DFT results

| Formula | Symmetry | Case | Functional | Remark | Result |
|---|---|---|---|---|---|
| aqueous half-reaction [Sn(OH)(H2O)5]³⁺ + 2 e⁻ ⇌ [Sn(OH)(H2O)3]⁺ + 2 H2O | - | - | ωB97M-V/SMD//B3LYP-D4 with 12 explicit outer waters plus a DLPNO-CCSD(T) correction found without them | the method's mean absolute error on like measurements is 0.09 V | standard reduction potential vs. SHE 0.15 V |
| P at the Σ5 (001) twist boundary in face-centred cubic Cu | - | one solute atom per 0.64 nm² | r2SCAN | only its sign was checked against measurements | effect of solute on work of separation, per solute atom, Rice-Wang (positive = cohesion-enhancing, negative = embrittling), without solute rearrangement to other surface sites -0.47 eV; change in ideal work of separation per area, solute remaining where cleavage leaves it -0.12 J/m² |
| β-Si3N4(0001) with 6.0 NH2/nm² and 6.0 NH/nm² | - | band of the rock of NH2 bonded to Si (9 modes per cell), 1.5 nm² cell | r2SCAN+rVV10 | such values missed their lab check in r2SCAN+rVV10 | harmonic band position averaged over modes with intensities as weights 872 cm^-1; harmonic wavenumber ν̃ of the deuterated analogue (D instead of H) 687 cm^-1 |
| hydroxylated monoclinic ZrO2(-111) surface with a bridging OH density of 4.5 nm⁻² | - | reaction O-H* + Ti(NMe2)4 → O-Ti(NMe2)3* + HNMe2 (first ligand exchange), 1.33 nm² cell | HSE06-D3(BJ)//r2SCAN+rVV10 | r2SCAN+rVV10 missed its lab check on barriers | activation energy from the adsorbed state 0.22 eV; energy of the transition state above the separated reactants -1.75 eV; reverse activation energy from the adsorbed products 0.27 eV; overall barrier height, largest energy difference between any state and a later, higher one, counting desorption 0.22 eV |
| neutral Xe atom interacting with a neutral Au atom in vacuum | - | lowest electronic state found, spin-unrestricted | scalar-relativistic r2SCAN | - | ⟨S**2⟩ at r = 1.5 Å 0.76; ⟨S**2⟩ at r = 1.6 Å 0.76; ⟨S**2⟩ at r = 1.8 Å 0.76; ⟨S**2⟩ at r = 2 Å 0.76; ⟨S**2⟩ at r = 2.2 Å 0.76; ⟨S**2⟩ at r = 2.4 Å 0.76 |
| non-crystalline In-Ga oxide of metal composition In:Ga = 1:1 | - | O atom (bonded to 4 In; 3.28 Å from the defect) at an O vacancy (charge +2; the missing O was bonded to 2 In and 1 Ga; nearest metals Ga at 2.5 Å, In at 2.5 Å, In at 2.6 Å, Ga at 2.7 Å and In at 3.4 Å) | r2SCAN | such values missed their lab check; a learned potential made the glass | ¹⁷O QCC (C_Q) -2.71 MHz; quadrupolar asymmetry parameter ηQ 0.79 |
| cubic Co | Fm-3m, no. 225 | - | PBEsol | not checked against measurements | area-normalized bulk ballistic conductance G_bal/A along [011] at 300 K 1.66 ×10¹⁵ S/m² |
| SiO2 (amorphous, dried, strained exposed Si, 1.4 free OH/nm²) | - | SnCl4 adsorbed, 1.45 nm² cell | rev-vdW-DF2//r2SCAN+rVV10 | not checked against measurements; one patch of a glass that a learned potential made; the slab has a lower form | E_ads of the molecule (negative = bound) -0.70 eV |
| Ru(CO)⁻ + PH3 dissociation channel of gas-phase Ru(CO)(PH3)⁻ | - | - | ωB97M-V//ωB97X-D3(BJ) | not checked against measurements; unsure, as CCSD(T) disagrees | E_diss at 0 K 1.11 eV |
| O vacancy near the interface of Hf0.5Zr0.5O2/SiO2 on the Si(001) substrate | - | 2.2 Å into the amorphous SiO2 from interface 1, the upper (001) face of Si against SiO2, at a site bonded to 2 Si | HSE06 | one site in one model; one charge is only metastable; not converged with the cell's size; this method missed its lab check | (+1/0) charge transition level above the Si VBM -0.87 eV; energy from the +1/0 defect level up to the conduction band minimum of silicon 2.00 eV; Fermi level above the amorphous SiO2 VBM at which charge states +1 and 0 have equal formation energy 2.92 eV; trap depth below the conduction band of amorphous SiO2, +1/0 transition 4.55 eV; Fermi level above the amorphous Hf0.5Zr0.5O2 VBM at which charge states +1 and 0 have equal formation energy 2.23 eV; trap depth below the conduction band of amorphous Hf0.5Zr0.5O2, +1/0 transition 3.08 eV |
| cubic GaP | F-43m, no. 216 | slip by 1/2[1-10] on the (111) plane, in the shuffle set, with 2×10²⁰ free holes per cm³ | HSE06 on r2SCAN geometries | not checked against measurements | γ_usf, relaxed parallel as well as perpendicular to the slip plane 1459 mJ/m² |
| hafnon (HfSiO4) | - | B_Si defect, in its lowest form at each charge | HSEsol | not checked against measurements | Ω_rel at q = 0 -5.8 Å³ |
| the aqueous oxidation of the Si-H bond of Si(OH)3-H by HO2⁻ | - | 3 further explicit waters, etchant at 1 mol/L, multistep oxidation | B3LYP-D4/C-PCM | this method missed its lab check | ΔG at 25 °C from the lower to the upper of the two points defining the ωB97M-V barrier 62.3 kJ/mol |
| Al-terminated γ-TiAl(110) bearing a CH3O adlayer | - | 1.37 nm² cell | rev-vdW-DF2 | not checked against measurements; the surface itself rearranges; may be far too high, as forms that rebuild the surface were set aside | ΔEf per adsorbate at θ = 12.4 nm⁻² (ref. CH4(g), H2O(g), H2(g)) 0.20 eV |
| alpha-Al2O3 | R-3c | Ni on Al's site, charge +1, no free-carrier scattering, 1e20 defects/cm³, averaged over directions | HSE06 (partly with r2SCAN force constants) + T-matrix and Boltzmann transport | the same calculation in r2SCAN missed its lab check on dopants that give free carriers; the defect's scattering is probably a little low | lattice thermal conductivity at 300 K with defect scattering from force-constant changes only 35.6 W m-1 K-1 |
| amorphous organosilica (SiCOH) with a quarter of its siloxane linkages replaced by Si-CH2-Si (represented by Si32C16O48H32) | - | reaction Si-O + H2O → Si-OH + H-O of one molecule with one Si-O bond, at one 1.63 Å bond picked as typical, with the attacked Si bonded to 2 O and 2 C, and the leaving O to 2 Si at an angle of 145° to the bond | r2SCAN+rVV10 | the glass is a bond-switching model | ΔE_ZPE (free gas + empty glass → pre-reactive complex) 0.08 eV; ZPE-corrected minus uncorrected reaction energy (both measured from the free gas and the empty glass) 0.11 eV |